First-principles data

An O atom (bonded to 4 Zn; 2.58 Å from the defect) at an O vacancy holding two H (charge +2; as one H on metal and a hydroxyl; the missing O was bonded to 4 Zn; nearest metals Zn at 1.9 Å, Zn at 2.0 Å, Zn at 2.2 Å, Zn at 2.4 Å and Zn at 2.7 Å) in amorphous In-Zn oxide (In:Zn = 1:5) was studied in r²SCAN (remark: not checked against measurements; a learned potential made the glass; without the cell's charged background, about 0.2 eV higher per unit of positive charge; with the core hole its sign may differ), where its initial-state O 1s core-level shift (CLS) from the mean O binding energy in the defect-free film equals 0.19 eV and its O 1s BE shift (initial state only, same atom, defective minus pristine) equals 0.12 eV.